Computed values

Compound & Case & Theory & Remark & Ea,app (from the gas-phase reactant) [eV] \\
\hline
surface reaction HCOOH_ads → HCOO_ads + H_ads on Mo(110) with 3.6 × 10¹⁴ cm⁻² of preadsorbed PF3 & surface cell area 1.12 nm² & rev-vdW-DF2 & this method missed its lab check on clean surfaces' barriers; any barrier to entering the layer is left out & -1.14 \\
CH3CH(CH3)OH(ads) → CH3CH(CH2)OH(ads) + H(ads) on Ru(0001) with 1.3 nm⁻² of preadsorbed hexafluoroacetylacetonate & 1.59 nm² cell, hfac: hexafluoroacetylacetonate & RPBE//rev-vdW-DF2 & any barrier to entering the layer is left out & 0.59 \\